Computed values

rhombohedral Nb3 O15 Te1 Tl11 (space group R3, no. 146) was studied in r2SCAN with independent particles and HSE06's gap, where its V-number equals 14.7, its variation of the optical absorption onset with polarisation equals 0.15 eV, its electronic contribution to the relative permittivity at the independent-particle level equals 4.31, its photovoltaic efficiency limit for an absorber thickness of 500 nm equals 1.5 % and its α(589 nm) equals 0.00 per μm.
Within r2SCAN with independent particles and HSE06's gap, rhombohedral Cl2 Mo1 O2 (space group R32, no. 155) is found to have a V-number of 10.1, a variation of the optical absorption onset with polarisation of 0.12 eV, an electronic contribution to the relative permittivity at the independent-particle level of 4.03, a photovoltaic efficiency limit for an absorber thickness of 500 nm of 1.1 % and an α(589 nm) of 0.00 per μm.
triclinic B3 K1 S5 (space group P1, no. 1) was studied in r2SCAN+rVV10 with independent particles and HSE06's gap, where its V-number equals 17.2.
monoclinic LaNbO4 was studied in r2SCAN with independent particles and HSE06's gap, where its V-number equals 35.5, its variation of the optical absorption onset with polarisation equals 0.29 eV, its electronic contribution to the relative permittivity at the independent-particle level equals 4.32, its photovoltaic efficiency limit for an absorber thickness of 500 nm equals 0.0 % and its α(589 nm) equals 0.00 per μm.
Within r2SCAN+rVV10 with independent particles and HSE06's gap, Ba6Y17InO32 (space group Pm) is found to have a V-number of 27.9, a variation of the optical absorption onset with polarisation of 0.63 eV, an electronic contribution to the relative permittivity at the independent-particle level of 4.06, a photovoltaic efficiency limit for an absorber thickness of 500 nm of 0.8 % and an α(589 nm) of 0.00 per μm.
Within r2SCAN with independent particles and HSE06's gap, trigonal As1 Br4 I3 Mg2 (space group P-3, no. 147) is found to have a V-number of 11.0, a variation of the optical absorption onset with polarisation of 0.04 eV, an electronic contribution to the relative permittivity at the independent-particle level of 3.76, a photovoltaic efficiency limit for an absorber thickness of 500 nm of 1.9 % and an α(589 nm) of 0.00 per μm.
Within r2SCAN with independent particles and HSE06's gap, Ca2Hf5O12 (space group P-1) is found to have a V-number of 48.2, a variation of the optical absorption onset with polarisation of 0.15 eV, an electronic contribution to the relative permittivity at the independent-particle level of 3.92 and an α(589 nm) of 0.00 per μm.
trigonal Ga1 La1 Li1 N4 Nb1 (space group P3_1, no. 144) was studied in r2SCAN with independent particles and HSE06's gap, where its V-number equals 17.1, its variation of the optical absorption onset with polarisation equals 0.06 eV, its electronic contribution to the relative permittivity at the independent-particle level equals 6.14, its photovoltaic efficiency limit for an absorber thickness of 500 nm equals 0.2 % and its α(589 nm) equals 0.00 per μm.